RbKCl2 in P4/mmm, 1 + 1 superlattice by LDA → K<sub>0</sub> 28 GPa; vs expt.: K0.5Rb0.5Cl (alloy, rock salt, Fm-3m): bulk modulus = 16.9 GPa (300 K, adiabatic, from single-crystal constants, resonance)
LuScPBi in P2<sub>1</sub>/m, No. 11, superlattice, 2/2 stacking by PET-OMat-S (machine-learned potential) → K<sub>0</sub> 71 GPa
Ta<sub>2</sub>Nb<sub>2</sub>CN<sub>2</sub> in Pmm2, No. 25, superlattice, 2/2 stacking by PET-OMat-S (machine-learned potential) → K<sub>0</sub> 277 GPa
PbSnSSe in Pmm2, No. 25 by GGA-PBE → K<sub>0</sub> 40 GPa
MnNi<sub>3</sub>Zn<sub>4</sub> in P4/mmm, No. 123 by MACE-MPA-0 (machine-learned potential) → K<sub>0</sub> 131 GPa
LaScAl<sub>2</sub>O<sub>6</sub> in P4/mmm, No. 123, superlattice, 1/1 stacking by SevenNet-l3i5 (machine-learned potential) → K<sub>0</sub> 199 GPa
CaH<sub>2</sub> in Fm-3m, No. 225 by PET-OMat-S+D3(BJ) (machine-learned potential) → K<sub>0</sub> 51 GPa
PdIrCo<sub>2</sub>Si<sub>4</sub> in Pm, No. 6, superlattice, 1/1 stacking by PET-OMat-S (machine-learned potential) → K<sub>0</sub> 176 GPa
In<sub>2</sub>PAs in P-4m2, No. 115 by PET-OMAD-S (machine-learned potential) → K<sub>0</sub> 59 GPa
ZrTiTa2Si3Ge in Pm, 1 + 1 superlattice by PET-MAD-S 1.6 (machine-learned potential) → K<sub>0</sub> 148 GPa
LaYCF in P3m1, 3 + 3 superlattice by PET-MAD-S 1.6 (machine-learned potential) → K<sub>0</sub> 75 GPa
MgCdSi<sub>2</sub>As<sub>2</sub>P<sub>2</sub> in P-4, No. 81, superlattice, 2/2 stacking by MACE-MPA-0 (machine-learned potential) → K<sub>0</sub> 73 GPa
PtPdTe2Se2 in P2/m, 1 + 1 superlattice by PET-MAD-S 1.6 (machine-learned potential) → K<sub>0</sub> 45 GPa
Hg2Zn2Se2TeS in P3m1, 1 + 1 superlattice by PET-OMat-S+D3(BJ) (machine-learned potential) → K<sub>0</sub> 52 GPa
Ti<sub>4</sub>AlInN<sub>2</sub> in P-3m1, No. 164, superlattice, 2/2 stacking by PET-MAD-S 1.6 (machine-learned potential) → K<sub>0</sub> 138 GPa
rutile TiO2 in P42/mnm by rigid-ion Morse (force field) → K<sub>0</sub> 227 GPa; vs expt.: bulk modulus = 211.5 GPa (rutile, adiabatic)
TaNbW<sub>2</sub>Mo<sub>2</sub> in Aem2, No. 39, superlattice, 2/2 stacking by SevenNet-l3i5 (machine-learned potential) → K<sub>0</sub> 253 GPa
Pd<sub>2</sub>NiPtGe<sub>4</sub> in Pm, No. 6, superlattice, 1/1 stacking by MACE-MPA-0 (machine-learned potential) → K<sub>0</sub> 123 GPa
PtNi<sub>2</sub>Cu in P3m1, No. 156 by EAM (force field) → K<sub>0</sub> 156 GPa
ZrTiNbN<sub>3</sub> in P3m1, No. 156 by PET-OMAD-S (machine-learned potential) → K<sub>0</sub> 265 GPa
In<sub>2</sub>Ga<sub>2</sub>Sb<sub>3</sub>As in Pm, No. 6, superlattice, 2/2 stacking by MACE-MPA-0+D3(BJ) (machine-learned potential) → K<sub>0</sub> 50 GPa
AlGaPSb in Pm, No. 6, superlattice, 1/1 stacking by GGA-PBE → K<sub>0</sub> 58 GPa
Pd2GeSi in Pmn21 by PET-OMat-S (machine-learned potential) → K<sub>0</sub> 134 GPa
GaSbAl<sub>2</sub>N<sub>2</sub>As<sub>2</sub> in P3m1, No. 156, superlattice, 1/1 stacking by MACE-MPA-0 (machine-learned potential) → K<sub>0</sub> 80 GPa